At the MACE-MPA-0 (machine-learned potential) level, orthorhombic SrPbRu2O6 [Imm2] shows an E_f of -1.5 eV/atom.